DFT results

Crystal  Space group  System  Theory  Remark  Result  lab value
Cd2SSe  Pmc21  -  r²SCAN  -  formation energy -0.79 eV/atom  -
rocksalt cadmium monosulfide  -  -0.5% [111] uniaxial strain  HSE06  -  theoretical band gap 0.95 eV  unstrained CdS (phase not stated): band gap 2.4 eV (bulk crystal)
CCuV<sub>2</sub>  R-3m, no. 166  -  PBEsol  -  resistivity times mean free path, ρλ (mean over directions) 9.760 10⁻¹⁶ Ω m²; resistivity times mean free path, ρλ (in the basal plane) 9.139 10⁻¹⁶ Ω m²; resistivity times mean free path, ρλ (along c) 11.29 10⁻¹⁶ Ω m²; Poisson's ratio (Hill average) 0.282; longitudinal speed of sound in a polycrystal 6.947 km/s; transverse speed of sound in a polycrystal 3.828 km/s  -
ZnGeO3  R-3  on the lattice of ZnSnO3  PBEsol  without LO-TO splitting  highest zone-center phonon frequency 586 cm-1  -
NiAs-type titanium monosulphide  -  (10-10) in-plane biaxial strain of -2.4%  PBEsol  -  mean Fermi velocity 2.936 10⁵ m/s; energy relative to the unstrained cell 15.12 meV/atom; mean in-plane stress, positive in tension -7.405 GPa  -
Pt<sub>2</sub>Si (diplatinum silicide)  P4/nmm, no. 129  -  PET-OMat-S (machine-learned potential)  -  formation energy -0.58 eV/atom  Pt2Si (I4/mmm): formation enthalpy -213.4 kJ/mol
Pb<sub>2</sub>SnTe<sub>4</sub>Zn  P2/m, no. 10  -  SevenNet-l3i5 (machine-learned potential)  -  formation energy -0.29 eV/atom  -
rutile (titanium(IV) oxide)  -  [110], [001] shear strain component = +3.6%  r²SCAN  -  mean electronic relative permittivity 7.008; long-wavelength refractive index (mean over directions) 2.647  unstrained TiO2 (rutile, P42/mnm): electronic permittivity 7.37 (weighted mean over directions), refractive index 2.71 (pigment)
Al<sub>4</sub>BiIn<sub>2</sub>P<sub>5</sub>  P3m1, no. 156  -  PET-OMAD-S (machine-learned potential)  -  shear modulus (Hill average) 29.19 GPa; Young's modulus (Hill average) 76.57 GPa; elastic constant C11 110.7 GPa; elastic constant C12 50.66 GPa; elastic constant C13 39.77 GPa; elastic constant C33 127.3 GPa  -
CoGeMnZr  F-43m, no. 216  (001) in-plane biaxial strain of -3%  B3LYP+SOC  -  volume 13.4 Å³/atom  -
VS<sub>2</sub> (vanadium(IV) sulfide)  P6<sub>3</sub>mc, no. 186  -  optB88-vdW  -  net magnetic moment 0.19 μB/atom  -
CMg<sub>2</sub>Pt<sub>6</sub>  Fm-3m, no. 225  -  PBEsol  -  density of states within about 0.2 eV of the Fermi level 0.141 states/eV per atom; shear modulus (Hill average) 77.35 GPa; Young's modulus (Hill average) 207.5 GPa; elastic constant C11 306.3 GPa; elastic constant C12 174.1 GPa; elastic constant C44 85.89 GPa  -
PdTeSe  P21/c  +1.6% uniaxial strain along [010], other dimensions held  r²SCAN+rVV10  -  density of states within about 0.4 eV of the Fermi level 0.511 states/eV per atom; energy relative to the unstrained cell 2.292 meV/atom; uniaxial stress, positive in tension 1.983 GPa  -
AsBi<sub>2</sub>SbSr<sub>4</sub>Zn<sub>2</sub>  Cm, no. 8  -  PET-OMat-S (machine-learned potential)  -  bulk modulus 31 GPa  -
AgAuCuVTe4  P222  -  HSE06  -  theoretical band gap 1.09 eV  -
AuLaY<sub>4</sub>  P4/mmm, no. 123  -  SevenNet-0 (machine-learned potential)  -  elastic constant C44 5.83 GPa; Poisson's ratio (Hill average) 0.418; longitudinal speed of sound in a polycrystal 2.997 km/s; transverse speed of sound in a polycrystal 1.127 km/s; elastic Debye temperature 121.9 K  -
GeSi<sub>5</sub>Sn<sub>2</sub>  P3m1, no. 156  (0001) in-plane biaxial strain of +1.6%  r²SCAN  -  theoretical band gap 0.00 eV  -
AsClSr<sub>2</sub>  R-3m, no. 166  -  r²SCAN  -  theoretical band gap 1.69 eV  -
NbNi2Ag  P4/mmm  -  HSE06  -  volume 14.0 Å³/atom  -
BaAl2Ge2O8  P-3  -  SCAN  doubtful  hole mass (harmonic mean over directions) 6.415 m_e  -
α-elemental magnesium  -  -2.4% [11-20] uniaxial strain  r²SCAN  -  theoretical band gap 0.00 eV  unstrained Mg (hex, P63/mmc): band gap 0 eV (a metal, no gap)
Cl<sub>6</sub>Cs<sub>2</sub>IrNa  Fm-3m, no. 225  +1.6% [110] uniaxial strain  r²SCANh  -  theoretical smallest direct gap 2.814 eV  -
YNi2Al  P4/mmm  -  r²SCAN+rVV10  -  density of states within about 0.2 eV of the Fermi level 0.580 states/eV per atom; mean Fermi velocity 4.831 10⁵ m/s  -
Sc3CoIn2  P4/mmm  +1.2% biaxial strain in the (110) plane  HSE06  -  theoretical band gap 0.00 eV  -
HfV<sub>5</sub>W<sub>2</sub>  I4/mmm, no. 139  -  HSE06  -  formation energy 0.12 eV/atom  -
Ga2Al3Sb5  I-4m2  -  LDA  -  formation energy -0.13 eV/atom  -
Ru4GeSi  P4/mmm  on the lattice of Pt4GeSi  PBEsol  -  resistivity times mean free path, ρλ (along c) 7.485 10⁻¹⁶ Ω m²  -
AlTe  R3m  at 2 GPa  PET-MAD-S 1.6+D3(BJ) (machine-learned potential)  -  volume 29.1 Å³/atom  -
Ga3BN3P  P3m1  -  r²SCAN  -  volume 11.6 Å³/atom  -
Ti3SiC  Pm-3m  -  SG4  -  Poisson's ratio (Hill average) 0.365; longitudinal speed of sound in a polycrystal 7.383 km/s; transverse speed of sound in a polycrystal 3.400 km/s; elastic Debye temperature 477.3 K  -
TaNbAsP  Pc  +1.5% biaxial strain in the (010) plane  SevenNet-l3i5 (machine-learned potential)  -  energy relative to the unstrained cell 8.627 meV/atom; mean in-plane stress, positive in tension 5.244 GPa  -
Au<sub>3</sub>Ni  P6<sub>3</sub>/mmc, no. 194  -  vdW-DF3-opt1  -  volume 15.7 Å³/atom  -